Simulation summary

DD-PBE0 on HSE06 geometries run on monoclinic zirconium(IV) oxide in No. 14, arsenic on the oxygen site, charge +2, spin 1/2, on the O site with 3 Zr at a mean 2.09 Å, about C1 symmetry, nucleus: Zr with 6 O at 2.05 to 2.21 Å and 1 As at 2.58 Å, 2.58 Å from the atom with the most spin (remark: this charge is never the stable one; the isotropic part is numerically unsure by about 3 MHz; the isotropic part lacks core polarization) finished: a_iso(⁹¹Zr) = -6.55 MHz
r2SCAN on HSE06 geometries run on ordered Hf0.5Zr0.5O2 in No. 7, copper on the hafnium site, polar orthorhombic phase, Hf and Zr in alternate (001) planes, charge -1, spin 1, about C1 symmetry, nucleus: Zr with 7 O at 2.04 to 2.28 Å, 3.5 Å from the atom with the most spin (remark: hardly checked against measurements for such a metal; the isotropic part is numerically unsure by about 3 MHz; the isotropic part lacks core polarization; in a test radical the isotropic part was over 25% off the all-electron value) finished: a_iso(⁹¹Zr) = -3.94 MHz